Relaxed structures from a DFT study of Li on Ga's site at the threading edge (a-type) dislocation in GaN (P63mc)

They can include metastable forms and reference structures, such as a clean host or a free molecule. Learned potentials proposed many of the starting structures, and made any amorphous part.

The defect in the perfect supercell (Ga335LiN336, charge -1, net moment 1 μB), relaxed in r2SCAN:
672
Lattice="17.5099 -19.2996 0 20.6935 19.2996 0 0 0 10.3674" pbc="T T T"
Li 17.379 -17.385 0.026
Ga 1.567 -0.942 0.011
Ga 3.191 1.87 0.011
N 15.921 -14.702 1.937
N 19.108 -14.695 1.941
N 22.29 -14.7 1.947
N 11.142 -11.947 1.946
N 14.325 -11.945 1.945
N 17.511 -11.943 1.941
N 20.699 -11.94 1.948
N 23.88 -11.944 1.949
N 9.55 -9.19 1.949
N 12.733 -9.188 1.948
N 15.918 -9.188 1.947
N 19.102 -9.187 1.947
N 22.288 -9.186 1.949
N 11.142 -6.432 1.95
N 14.325 -6.432 1.949
N 17.509 -6.431 1.949
N 20.694 -6.431 1.95
N 30.244 -6.434 1.95
N 28.652 -3.676 1.949
N 31.835 -3.678 1.947
N 4.775 -0.919 1.949
N 27.06 -0.919 1.949
N 30.243 -0.919 1.947
N 33.426 -0.922 1.941
N 36.607 -0.93 1.941
N 25.468 1.838 1.95
N 28.651 1.838 1.948
N 31.834 1.838 1.945
N 35.019 1.835 1.937
N 27.06 4.595 1.949
N 30.244 4.595 1.946
N 33.428 4.596 1.942
N 28.652 7.352 1.949
N 15.916 12.862 1.949
N 19.101 12.861 1.949
N 22.285 12.863 1.95
N 17.507 15.615 1.948
N 20.692 15.617 1.947
N 23.877 15.62 1.95
N 17.522 -17.468 2.002
N 25.471 -9.188 1.95
N 7.958 -6.433 1.95
N 23.878 -6.431 1.95
N 27.061 -6.432 1.95
N 6.366 -3.676 1.951
N 9.55 -3.676 1.951
N 12.733 -3.676 1.951
N 15.917 -3.675 1.95
N 19.101 -3.675 1.95
N 22.285 -3.675 1.95
N 25.469 -3.675 1.95
N 1.592 -0.927 1.951
N 7.958 -0.919 1.951
N 11.142 -0.919 1.951
N 14.325 -0.919 1.951
N 17.509 -0.919 1.951
N 20.693 -0.919 1.951
N 23.877 -0.919 1.95
N 3.191 1.842 1.951
N 6.37 1.84 1.95
N 9.552 1.838 1.951
N 12.734 1.838 1.951
N 15.918 1.837 1.952
N 19.101 1.837 1.951
N 22.285 1.838 1.951
N 7.961 4.597 1.95
N 11.143 4.595 1.951
N 14.326 4.594 1.952
N 17.51 4.594 1.952
N 20.693 4.594 1.951
N 23.877 4.594 1.95
N 15.918 7.35 1.951
N 19.102 7.35 1.951
N 9.552 7.353 1.95
N 12.735 7.351 1.951
N 22.285 7.351 1.951
N 25.469 7.351 1.95
N 11.143 10.109 1.95
N 14.326 10.107 1.951
N 17.509 10.106 1.95
N 20.693 10.106 1.95
N 23.877 10.107 1.95
N 27.061 10.109 1.95
N 25.469 12.865 1.95
Ga 17.516 -15.656 2.555
Ga 14.339 -15.631 2.569
Ga 20.685 -15.617 2.581
Ga 12.74 -12.872 2.582
Ga 15.922 -12.878 2.575
Ga 19.1 -12.871 2.578
Ga 22.283 -12.865 2.586
Ga 11.144 -10.112 2.586
Ga 14.327 -10.114 2.585
Ga 17.51 -10.115 2.583
Ga 20.693 -10.109 2.586
Ga 23.877 -10.108 2.588
Ga 27.06 -10.109 2.589
Ga 9.55 -7.353 2.588
Ga 12.734 -7.354 2.587
Ga 15.918 -7.355 2.587
Ga 19.101 -7.354 2.587
Ga 22.286 -7.351 2.588
Ga 25.47 -7.351 2.588
Ga 28.653 -7.351 2.588
Ga 4.773 -4.595 2.589
Ga 7.957 -4.595 2.589
Ga 11.141 -4.596 2.589
Ga 14.325 -4.597 2.589
Ga 17.509 -4.597 2.588
Ga 20.693 -4.596 2.589
Ga 23.878 -4.594 2.589
Ga 27.062 -4.594 2.588
Ga 30.247 -4.593 2.587
Ga 3.178 -1.836 2.587
Ga 6.362 -1.836 2.589
Ga 9.548 -1.838 2.589
Ga 12.733 -1.839 2.59
Ga 15.917 -1.839 2.59
Ga 19.101 -1.839 2.589
Ga 22.286 -1.838 2.589
Ga 25.471 -1.837 2.588
Ga 28.656 -1.836 2.587
Ga 31.842 -1.835 2.583
Ga 35.024 -1.835 2.578
Ga 1.564 0.935 2.574
Ga 4.77 0.922 2.587
Ga 7.956 0.92 2.59
Ga 11.141 0.919 2.59
Ga 14.325 0.918 2.59
Ga 17.509 0.918 2.59
Ga 20.694 0.919 2.59
Ga 23.879 0.919 2.589
Ga 27.064 0.92 2.587
Ga 30.25 0.92 2.585
Ga 33.441 0.921 2.575
Ga 36.644 0.93 2.555
Ga 6.363 3.679 2.588
Ga 9.549 3.677 2.589
Ga 12.733 3.676 2.59
Ga 15.918 3.675 2.59
Ga 19.102 3.676 2.59
Ga 22.286 3.676 2.589
Ga 25.471 3.676 2.588
Ga 28.657 3.676 2.586
Ga 31.844 3.675 2.582
Ga 7.958 6.434 2.588
Ga 11.142 6.433 2.589
Ga 14.326 6.433 2.59
Ga 17.51 6.433 2.59
Ga 20.694 6.433 2.59
Ga 23.878 6.433 2.589
Ga 27.063 6.433 2.588
Ga 30.248 6.431 2.585
Ga 12.734 9.19 2.589
Ga 15.918 9.19 2.589
Ga 19.102 9.19 2.589
Ga 22.286 9.19 2.589
Ga 25.47 9.19 2.589
Ga 28.654 9.189 2.588
Ga 14.326 11.947 2.588
Ga 17.509 11.947 2.588
Ga 20.692 11.947 2.588
Ga 23.876 11.947 2.589
Ga 27.06 11.947 2.589
Ga 15.919 14.705 2.587
Ga 19.1 14.705 2.586
Ga 22.281 14.706 2.587
Ga 20.684 17.465 2.581
N 14.326 -15.623 4.525
N 17.512 -15.612 4.532
N 20.698 -15.62 4.533
N 12.734 -12.866 4.535
N 15.918 -12.862 4.53
N 19.105 -12.859 4.533
N 22.288 -12.863 4.539
N 11.142 -10.109 4.54
N 14.325 -10.107 4.538
N 17.51 -10.107 4.537
N 20.695 -10.105 4.54
N 23.879 -10.107 4.541
N 27.061 -10.109 4.542
N 9.55 -7.352 4.542
N 12.733 -7.351 4.541
N 15.918 -7.351 4.54
N 25.47 -7.351 4.542
N 28.652 -7.352 4.542
N 19.102 -7.35 4.541
N 22.286 -7.349 4.542
N 4.776 -4.597 4.543
N 7.958 -4.595 4.543
N 11.142 -4.595 4.542
N 14.325 -4.594 4.542
N 17.509 -4.594 4.542
N 20.694 -4.593 4.542
N 23.877 -4.593 4.542
N 27.061 -4.595 4.542
N 30.243 -4.596 4.54
N 3.187 -1.843 4.54
N 6.367 -1.838 4.543
N 9.55 -1.838 4.543
N 12.734 -1.838 4.543
N 15.918 -1.838 4.543
N 19.101 -1.837 4.543
N 22.285 -1.837 4.543
N 25.469 -1.837 4.542
N 28.652 -1.838 4.54
N 31.835 -1.84 4.537
N 35.016 -1.844 4.533
N 1.605 0.911 4.545
N 4.781 0.918 4.54
N 7.96 0.919 4.543
N 11.143 0.919 4.543
N 14.326 0.919 4.543
N 17.51 0.919 4.543
N 20.693 0.919 4.543
N 23.877 0.919 4.542
N 27.06 0.919 4.541
N 30.243 0.919 4.538
N 33.425 0.917 4.53
N 36.603 0.911 4.532
N 6.369 3.678 4.541
N 9.552 3.676 4.543
N 12.735 3.676 4.543
N 15.918 3.675 4.543
N 19.102 3.675 4.543
N 22.285 3.676 4.543
N 25.469 3.676 4.542
N 28.652 3.676 4.54
N 31.836 3.676 4.535
N 7.96 6.434 4.542
N 11.143 6.433 4.543
N 14.326 6.432 4.543
N 17.51 6.432 4.543
N 20.694 6.432 4.543
N 23.877 6.432 4.542
N 27.061 6.433 4.541
N 30.244 6.433 4.539
N 12.734 9.189 4.543
N 15.918 9.188 4.543
N 19.102 9.188 4.543
N 22.285 9.188 4.543
N 25.469 9.189 4.542
N 28.652 9.19 4.541
N 14.325 11.945 4.542
N 17.509 11.944 4.541
N 20.693 11.944 4.542
N 23.877 11.945 4.542
N 27.06 11.946 4.542
N 15.916 14.7 4.54
N 19.101 14.7 4.539
N 22.285 14.701 4.541
N 20.693 17.456 4.533
Ga 17.504 -17.458 5.151
Ga 15.923 -14.708 5.167
Ga 19.095 -14.705 5.171
Ga 22.28 -14.704 5.177
Ga 11.147 -11.951 5.177
Ga 14.331 -11.952 5.174
Ga 17.509 -11.952 5.174
Ga 20.69 -11.948 5.177
Ga 23.875 -11.947 5.179
Ga 9.552 -9.192 5.179
Ga 12.736 -9.193 5.178
Ga 15.919 -9.194 5.177
Ga 19.1 -9.193 5.178
Ga 22.284 -9.19 5.179
Ga 25.468 -9.19 5.18
Ga 7.958 -6.433 5.181
Ga 11.142 -6.434 5.18
Ga 14.326 -6.435 5.18
Ga 17.509 -6.435 5.179
Ga 20.693 -6.434 5.18
Ga 23.877 -6.432 5.18
Ga 27.061 -6.432 5.18
Ga 30.245 -6.432 5.18
Ga 6.364 -3.675 5.181
Ga 9.549 -3.676 5.181
Ga 12.733 -3.677 5.181
Ga 15.917 -3.677 5.181
Ga 19.101 -3.677 5.181
Ga 22.285 -3.676 5.181
Ga 25.47 -3.675 5.18
Ga 28.655 -3.675 5.179
Ga 31.838 -3.674 5.178
Ga 1.587 -0.917 5.17
Ga 4.77 -0.917 5.18
Ga 7.955 -0.918 5.181
Ga 11.14 -0.919 5.181
Ga 14.325 -0.92 5.181
Ga 17.509 -0.92 5.181
Ga 20.694 -0.919 5.181
Ga 23.878 -0.919 5.181
Ga 27.063 -0.918 5.179
Ga 30.249 -0.918 5.177
Ga 33.433 -0.916 5.174
Ga 36.609 -0.913 5.171
Ga 3.179 1.841 5.17
Ga 6.364 1.84 5.18
Ga 9.549 1.838 5.181
Ga 12.733 1.838 5.182
Ga 15.917 1.837 5.182
Ga 19.102 1.837 5.182
Ga 22.286 1.838 5.181
Ga 25.471 1.838 5.18
Ga 28.657 1.838 5.178
Ga 31.843 1.837 5.174
Ga 35.026 1.836 5.167
Ga 7.956 4.596 5.18
Ga 11.141 4.595 5.181
Ga 14.325 4.595 5.182
Ga 17.51 4.595 5.182
Ga 20.694 4.595 5.181
Ga 23.879 4.595 5.181
Ga 27.064 4.594 5.179
Ga 30.25 4.593 5.177
Ga 33.437 4.59 5.172
Ga 9.55 7.353 5.181
Ga 12.734 7.352 5.181
Ga 15.918 7.352 5.181
Ga 19.102 7.352 5.181
Ga 22.286 7.352 5.181
Ga 25.471 7.352 5.18
Ga 28.656 7.351 5.179
Ga 11.142 10.11 5.181
Ga 14.326 10.109 5.181
Ga 17.51 10.109 5.181
Ga 20.694 10.109 5.181
Ga 23.878 10.109 5.181
Ga 27.062 10.109 5.18
Ga 15.918 12.867 5.18
Ga 19.101 12.868 5.179
Ga 22.284 12.867 5.18
Ga 25.468 12.866 5.181
Ga 17.509 15.627 5.177
Ga 20.691 15.627 5.177
Ga 23.874 15.624 5.18
N 17.504 -17.458 7.11
N 15.913 -14.702 7.113
N 19.111 -14.699 7.116
N 22.29 -14.701 7.13
N 11.142 -11.946 7.13
N 14.326 -11.945 7.127
N 17.511 -11.947 7.127
N 20.697 -11.942 7.129
N 23.88 -11.944 7.132
N 9.55 -9.189 7.133
N 12.734 -9.189 7.131
N 15.918 -9.189 7.13
N 19.102 -9.188 7.131
N 22.287 -9.187 7.132
N 25.471 -9.188 7.133
N 7.958 -6.433 7.134
N 11.142 -6.432 7.133
N 14.326 -6.432 7.133
N 17.509 -6.432 7.133
N 20.694 -6.431 7.133
N 23.878 -6.431 7.134
N 27.061 -6.432 7.134
N 30.244 -6.434 7.133
N 6.366 -3.675 7.134
N 9.55 -3.675 7.134
N 12.733 -3.676 7.134
N 15.917 -3.675 7.134
N 19.101 -3.675 7.134
N 22.285 -3.675 7.134
N 25.469 -3.675 7.134
N 28.652 -3.676 7.133
N 31.835 -3.677 7.131
N 1.588 -0.926 7.123
N 4.772 -0.917 7.135
N 7.957 -0.919 7.135
N 11.141 -0.919 7.135
N 14.325 -0.919 7.135
N 17.509 -0.919 7.135
N 20.693 -0.919 7.135
N 23.877 -0.919 7.134
N 27.061 -0.919 7.133
N 30.244 -0.919 7.13
N 33.429 -0.92 7.127
N 36.611 -0.93 7.116
N 3.188 1.845 7.123
N 6.367 1.839 7.134
N 9.551 1.838 7.135
N 12.734 1.838 7.135
N 15.918 1.837 7.135
N 19.101 1.837 7.135
N 22.285 1.838 7.135
N 25.468 1.838 7.133
N 28.652 1.838 7.131
N 31.835 1.838 7.127
N 35.015 1.842 7.113
N 7.961 4.596 7.134
N 11.143 4.595 7.135
N 14.326 4.594 7.135
N 17.51 4.594 7.135
N 20.693 4.594 7.135
N 23.877 4.594 7.134
N 27.06 4.595 7.133
N 30.244 4.595 7.13
N 33.426 4.597 7.125
N 9.552 7.353 7.134
N 12.735 7.351 7.135
N 15.918 7.35 7.135
N 19.102 7.35 7.135
N 22.285 7.351 7.135
N 25.469 7.352 7.134
N 28.652 7.352 7.132
N 11.143 10.109 7.134
N 14.326 10.107 7.134
N 17.509 10.106 7.134
N 20.693 10.106 7.134
N 23.877 10.108 7.134
N 27.06 10.109 7.134
N 15.917 12.863 7.133
N 19.101 12.861 7.132
N 22.285 12.863 7.133
N 25.468 12.866 7.134
N 17.508 15.618 7.129
N 20.693 15.617 7.13
N 23.876 15.622 7.134
Ga 1.571 0.931 7.732
Ga 14.334 -15.628 7.764
Ga 17.51 -15.622 7.794
Ga 20.686 -15.617 7.767
Ga 12.739 -12.871 7.767
Ga 15.92 -12.878 7.77
Ga 19.101 -12.873 7.772
Ga 22.283 -12.864 7.769
Ga 11.144 -10.112 7.77
Ga 14.327 -10.114 7.769
Ga 17.51 -10.116 7.769
Ga 20.693 -10.11 7.77
Ga 23.877 -10.108 7.771
Ga 27.06 -10.109 7.772
Ga 9.55 -7.353 7.772
Ga 12.734 -7.354 7.771
Ga 15.918 -7.356 7.771
Ga 19.101 -7.355 7.771
Ga 22.285 -7.352 7.772
Ga 25.469 -7.351 7.772
Ga 28.653 -7.351 7.772
Ga 4.772 -4.593 7.772
Ga 7.956 -4.594 7.773
Ga 11.141 -4.596 7.772
Ga 14.325 -4.597 7.772
Ga 17.509 -4.597 7.772
Ga 20.693 -4.596 7.772
Ga 23.878 -4.594 7.772
Ga 27.063 -4.594 7.772
Ga 30.247 -4.593 7.771
Ga 3.173 -1.833 7.77
Ga 6.361 -1.835 7.772
Ga 9.547 -1.837 7.773
Ga 12.732 -1.839 7.773
Ga 15.917 -1.839 7.773
Ga 19.101 -1.839 7.773
Ga 22.286 -1.838 7.773
Ga 25.471 -1.837 7.772
Ga 28.657 -1.836 7.771
Ga 31.843 -1.835 7.769
Ga 35.026 -1.834 7.772
Ga 4.765 0.925 7.77
Ga 7.954 0.921 7.772
Ga 11.14 0.919 7.773
Ga 14.325 0.918 7.774
Ga 17.509 0.918 7.774
Ga 20.694 0.919 7.773
Ga 23.879 0.919 7.772
Ga 27.064 0.92 7.771
Ga 30.25 0.921 7.769
Ga 33.439 0.923 7.77
Ga 36.611 0.918 7.794
Ga 6.363 3.679 7.771
Ga 9.549 3.677 7.773
Ga 12.733 3.676 7.774
Ga 15.917 3.675 7.774
Ga 19.102 3.676 7.774
Ga 22.286 3.676 7.773
Ga 25.471 3.676 7.772
Ga 28.657 3.676 7.77
Ga 31.843 3.675 7.767
Ga 7.957 6.434 7.772
Ga 11.142 6.433 7.773
Ga 14.326 6.433 7.773
Ga 17.51 6.433 7.773
Ga 20.694 6.433 7.773
Ga 23.878 6.433 7.773
Ga 27.063 6.433 7.771
Ga 30.248 6.432 7.769
Ga 12.734 9.19 7.773
Ga 15.918 9.19 7.773
Ga 19.102 9.19 7.773
Ga 22.285 9.19 7.773
Ga 25.47 9.19 7.772
Ga 28.654 9.189 7.771
Ga 14.326 11.947 7.772
Ga 17.509 11.947 7.772
Ga 20.692 11.947 7.772
Ga 23.876 11.947 7.772
Ga 27.06 11.947 7.772
Ga 15.92 14.705 7.77
Ga 19.099 14.705 7.769
Ga 22.281 14.706 7.771
Ga 20.685 17.465 7.767
N 14.326 -15.623 9.714
N 20.701 -15.61 9.72
N 17.523 -15.545 9.684
N 12.732 -12.865 9.72
N 15.909 -12.852 9.719
N 22.292 -12.858 9.722
N 19.118 -12.843 9.721
N 11.141 -10.108 9.723
N 14.323 -10.103 9.722
N 17.51 -10.104 9.721
N 20.699 -10.098 9.723
N 23.88 -10.105 9.725
N 27.062 -10.108 9.726
N 9.549 -7.351 9.725
N 28.652 -7.353 9.726
N 12.732 -7.349 9.725
N 15.917 -7.35 9.724
N 19.102 -7.348 9.724
N 22.287 -7.346 9.725
N 25.47 -7.35 9.726
N 4.775 -4.597 9.725
N 7.957 -4.594 9.726
N 11.141 -4.594 9.726
N 14.325 -4.594 9.726
N 17.509 -4.593 9.726
N 20.693 -4.593 9.726
N 23.878 -4.592 9.726
N 27.061 -4.594 9.725
N 30.243 -4.597 9.724
N 35.009 -1.864 9.721
N 3.184 -1.846 9.725
N 6.364 -1.837 9.726
N 9.549 -1.837 9.726
N 12.733 -1.838 9.727
N 15.917 -1.837 9.727
N 19.101 -1.837 9.726
N 22.285 -1.837 9.726
N 25.469 -1.837 9.725
N 28.651 -1.838 9.724
N 31.833 -1.841 9.721
N 1.75 0.827 9.653
N 4.782 0.922 9.725
N 7.96 0.92 9.726
N 11.142 0.919 9.727
N 14.326 0.919 9.727
N 17.509 0.919 9.727
N 20.693 0.919 9.727
N 23.876 0.919 9.726
N 27.058 0.92 9.724
N 30.238 0.919 9.722
N 33.412 0.919 9.719
N 36.551 0.868 9.683
N 6.37 3.681 9.725
N 9.552 3.677 9.726
N 12.735 3.675 9.727
N 15.918 3.675 9.727
N 19.102 3.675 9.727
N 22.285 3.676 9.726
N 25.468 3.676 9.725
N 28.651 3.677 9.723
N 31.834 3.678 9.72
N 7.962 6.436 9.725
N 11.143 6.433 9.726
N 14.326 6.431 9.727
N 17.51 6.431 9.727
N 20.694 6.432 9.727
N 23.877 6.432 9.726
N 27.06 6.433 9.725
N 30.243 6.434 9.723
N 12.734 9.188 9.726
N 15.917 9.187 9.726
N 19.101 9.187 9.726
N 22.285 9.188 9.726
N 25.469 9.189 9.726
N 28.652 9.191 9.725
N 14.323 11.942 9.725
N 17.508 11.941 9.725
N 20.693 11.942 9.725
N 23.877 11.945 9.726
N 27.06 11.947 9.726
N 15.912 14.693 9.723
N 19.098 14.694 9.722
N 22.283 14.699 9.725
N 20.686 17.448 9.72
Ga 15.948 -14.725 10.343
Ga 19.073 -14.711 10.348
Ga 36.603 -0.891 10.348
Ga 35.054 1.823 10.343
Ga 22.282 -14.696 10.361
Ga 11.146 -11.951 10.36
Ga 17.511 -11.955 10.352
Ga 14.328 -11.95 10.358
Ga 20.695 -11.941 10.361
Ga 23.877 -11.945 10.363
Ga 9.552 -9.191 10.363
Ga 12.735 -9.191 10.362
Ga 15.918 -9.194 10.36
Ga 19.101 -9.192 10.361
Ga 22.286 -9.186 10.363
Ga 25.47 -9.188 10.364
Ga 7.958 -6.433 10.364
Ga 11.142 -6.433 10.364
Ga 14.326 -6.435 10.363
Ga 17.509 -6.435 10.363
Ga 20.693 -6.433 10.363
Ga 23.878 -6.431 10.364
Ga 27.062 -6.432 10.364
Ga 30.245 -6.432 10.363
Ga 6.363 -3.674 10.365
Ga 9.548 -3.675 10.365
Ga 12.733 -3.677 10.365
Ga 15.917 -3.677 10.364
Ga 19.101 -3.677 10.364
Ga 22.286 -3.676 10.364
Ga 25.47 -3.675 10.364
Ga 28.654 -3.675 10.363
Ga 31.838 -3.675 10.361
Ga 4.767 -0.915 10.364
Ga 7.954 -0.918 10.365
Ga 11.14 -0.919 10.365
Ga 14.325 -0.92 10.365
Ga 17.509 -0.92 10.365
Ga 20.694 -0.919 10.365
Ga 23.878 -0.919 10.364
Ga 27.063 -0.918 10.363
Ga 30.249 -0.917 10.36
Ga 33.436 -0.916 10.352
Ga 6.369 1.845 10.366
Ga 9.549 1.839 10.365
Ga 12.733 1.838 10.365
Ga 15.917 1.837 10.365
Ga 19.102 1.837 10.365
Ga 22.286 1.838 10.365
Ga 25.47 1.838 10.364
Ga 28.655 1.838 10.362
Ga 31.84 1.838 10.358
Ga 7.958 4.597 10.364
Ga 11.142 4.595 10.365
Ga 14.325 4.594 10.365
Ga 17.51 4.594 10.365
Ga 20.694 4.594 10.365
Ga 23.879 4.595 10.364
Ga 27.064 4.595 10.363
Ga 30.25 4.594 10.36
Ga 33.441 4.588 10.355
Ga 9.551 7.353 10.364
Ga 12.734 7.352 10.365
Ga 15.918 7.351 10.365
Ga 19.102 7.351 10.365
Ga 22.286 7.351 10.365
Ga 25.47 7.352 10.364
Ga 28.655 7.351 10.363
Ga 11.143 10.11 10.364
Ga 14.325 10.108 10.365
Ga 17.509 10.108 10.364
Ga 20.693 10.108 10.364
Ga 23.877 10.109 10.364
Ga 27.061 10.109 10.364
Ga 15.916 12.863 10.363
Ga 19.1 12.864 10.363
Ga 22.283 12.865 10.364
Ga 25.468 12.866 10.364
Ga 17.506 15.619 10.361
Ga 20.685 15.622 10.361
Ga 23.872 15.618 10.366
